First-principles data

In7FeP8 (P-4m2), far pair; OFR2 (remark: doubtful: the moment doesn't fit the electron count, so bands are partly filled on this k-mesh); total spin magnetic moment of the cell 8.92 Bohr magnetons; maximum local spin moment 3.355 Bohr magnetons
Na₄CoO₄ (P1̄), N-for-O substitution (NO) (site 4 of 4), site fraction 1/16; DFT-PBEsol (remark: not the ground state; doubtful: two programs disagree under PBEsol); total spin magnetic moment of the cell 19 Bohr magnetons
palmierite-type barium orthovanadate, As-for-O substitution (As_O) (5-fold site), site fraction 1/16; AM05; total spin magnetic moment of the cell 1 Bohr magnetons; maximum local spin moment 0.613 Bohr magnetons
CsCdTlCl₆ (P312), neutral Cl monovacancy (VCl), 27-atom simulation cell; DFT (LDA); total spin magnetic moment of the cell 0.989 Bohr magnetons; maximum local spin moment 0.371 Bohr magnetons
Mn₂CoAl (F4̄3m), Ag-for-Mn substitution (AgMn) (next to 4 Co and 4 Mn), site fraction 1/16; DFT-HSE06 (remark: doubtful: the run may have ended in a false, metastable or unconverged electronic or spin state); total spin magnetic moment of the cell 64 Bohr magnetons; maximum local spin moment 3.813 Bohr magnetons
In₂Ga₅PAs₆ (R3m), neutral As self-interstitial (Asᵢ), 42-atom simulation cell; DFT-HSE06 (remark: doubtful); total spin magnetic moment of the cell 0.000 Bohr magnetons; maximum local spin moment 0.000 Bohr magnetons
CaMgTi2O6 (R3), neutral Ca vacancy, 40-atom cell; HLE17; total spin magnetic moment of the cell 2 Bohr magnetons; maximum local spin moment 0.528 Bohr magnetons
ZrMoO4 (I41/amd), Hf substituting for Zr, 1 in 4; r²SCAN+rVV10; total spin magnetic moment of the cell 8 Bohr magnetons; maximum local spin moment 1.437 Bohr magnetons
LiRuBi₂O₆ (R3), neutral Bi monovacancy (VBi) (site 1 of 2), 30-atom simulation cell; DFT-HSE06 (remark: not the ground state); total spin magnetic moment of the cell 6 Bohr magnetons; maximum local spin moment 1.840 Bohr magnetons
hawleyite (cadmium(II) sulfide), C-for-S substitution (CS), site fraction 1/16; OFR2; total spin magnetic moment of the cell 1.999 Bohr magnetons; maximum local spin moment 0.674 Bohr magnetons
keatite (silicon(IV) oxide), Ga-for-Si substitution (GaSi) (site 1 of 2), site fraction 1/12; PBEsol+D3(BJ); total spin magnetic moment of the cell 1 Bohr magnetons; maximum local spin moment 0.097 Bohr magnetons
MgCd2ZnSe4 (P-42m), neutral Mg vacancy, 32-atom cell; mBEEF (remark: doubtful: the moment doesn't fit the electron count, so bands are partly filled on this k-mesh); total spin magnetic moment of the cell 1.835 Bohr magnetons; maximum local spin moment 0.215 Bohr magnetons
CsMnF₄ (P4/n), neutral Mn monovacancy (VMn), 24-atom simulation cell; DFT (LDA); total spin magnetic moment of the cell 11 Bohr magnetons; maximum local spin moment 3.770 Bohr magnetons
zinc-blende magnesium selenide, Ni-for-Mg substitution (NiMg), site fraction 1/27; rev-vdW-DF2; total spin magnetic moment of the cell 1.999 Bohr magnetons; maximum local spin moment 1.232 Bohr magnetons
lead zirconium oxide (P2₁/c), N-for-O substitution (NO) (next to 3 Zr), site fraction 1/24; DFT (LDA); total spin magnetic moment of the cell 1 Bohr magnetons; maximum local spin moment 0.580 Bohr magnetons
perovskite KVF₃, Rb incorporated on the K sublattice, 1/8 substitution; DFT-PBEsol (remark: not the ground state); total spin magnetic moment of the cell 24 Bohr magnetons; maximum local spin moment 2.348 Bohr magnetons
distrontium zinc disilicate (P4̄2₁m), Bi-for-Si substitution (BiSi), site fraction 1/8; DFT (LDA); total spin magnetic moment of the cell 1 Bohr magnetons; maximum local spin moment 0.350 Bohr magnetons
Na₂PbMnBr₆ (R3), I-for-Br substitution (IBr) (site 1 of 2), site fraction 1/18; DFT (LDA); total spin magnetic moment of the cell 15 Bohr magnetons; maximum local spin moment 4.772 Bohr magnetons
trivanadium heptaoxide (Pmmn), neutral vanadium monovacancy (v_V) (8-fold site), 40-atom simulation cell; MS1; total spin magnetic moment of the cell 0.999 Bohr magnetons; maximum local spin moment 0.727 Bohr magnetons
gadolinium zirconate pyrochlore, Cl-for-O substitution (ClO) (next to 4 Gd), site fraction 1/28; DFT-HSE06 (remark: doubtful); total spin magnetic moment of the cell 55.5 Bohr magnetons; maximum local spin moment 6.848 Bohr magnetons
ordered Cd₀.₇₅Hg₀.₂₅Te (P3m1), neutral Cd monovacancy (VCd) (site 3 of 3), 32-atom simulation cell; r²SCAN+D3(BJ) (remark: doubtful: the moment doesn't fit the electron count, so bands are partly filled on this k-mesh); total spin magnetic moment of the cell 0.556 Bohr magnetons; maximum local spin moment 0.088 Bohr magnetons
digallium pentatelluride (I4/m), Mo-for-Ga substitution (MoGa), site fraction 1/8; DFT (LDA); total spin magnetic moment of the cell 0.997 Bohr magnetons; maximum local spin moment 0.668 Bohr magnetons
CuCd₂GaS₄ (Cm), neutral Cd on the Ga site (CdGa), 32-atom simulation cell; mTASK (remark: doubtful); total spin magnetic moment of the cell 0.321 Bohr magnetons; maximum local spin moment 0.108 Bohr magnetons
polonium(IV) oxide (Fm3̄m), Sb-for-Po substitution (SbPo), site fraction 1/16; HLE16; total spin magnetic moment of the cell 1.01 Bohr magnetons; maximum local spin moment 0.227 Bohr magnetons
magnesium boronitride (P4/mmm), Re-for-Mg substitution (ReMg) (4-fold site), site fraction 1/24; DFT-r2SCAN (remark: doubtful: the moment doesn't fit the electron count, so bands are partly filled on this k-mesh); total spin magnetic moment of the cell 2.778 Bohr magnetons; maximum local spin moment 1.440 Bohr magnetons
2H-MoSe2 (P63/mmc), Ca substituting for Mo, 12.5% Ca; DFT (LDA) (remark: doubtful: the moment doesn't fit the electron count, so bands are partly filled on this k-mesh); total spin magnetic moment of the cell 1.234 Bohr magnetons; maximum local spin moment 0.271 Bohr magnetons
Ba₂ZnAs₂ (C2/c), Ga-for-Zn substitution (GaZn), site fraction 1/6; DFT-HSE06 (remark: doubtful); total spin magnetic moment of the cell 0.000 Bohr magnetons; maximum local spin moment 0.000 Bohr magnetons
delafossite copper(I) aluminate (R3̄m), As-for-O substitution (AsO), site fraction 1/14; DFT-r2SCAN; total spin magnetic moment of the cell 1 Bohr magnetons; maximum local spin moment 0.209 Bohr magnetons
Sr3NiPbO6 (R-3c), Se substituting for O, 1 in 24; DFT-PBEsol; total spin magnetic moment of the cell 7.926 Bohr magnetons; maximum local spin moment 1.496 Bohr magnetons
lithium metaniobate (Pm), P-for-O substitution (PO) (2-fold site), site fraction 1/18; DFT-PBEsol; total spin magnetic moment of the cell 1 Bohr magnetons; maximum local spin moment 0.300 Bohr magnetons
ordered GaSe₀.₅S₀.₅, neutral S on the Ga site (SGa) (next to 1 Ga, 2 S and 1 Se) in a sheet, 32-atom simulation cell; DFT-r2SCAN; total spin magnetic moment of the cell 1 Bohr magnetons; maximum local spin moment 0.426 Bohr magnetons
wurtzite-derived magnesium germanium nitride, Sc-for-Ge substitution (ScGe), site fraction 1/8; r²SCAN+rVV10; total spin magnetic moment of the cell 0.926 Bohr magnetons; maximum local spin moment 0.202 Bohr magnetons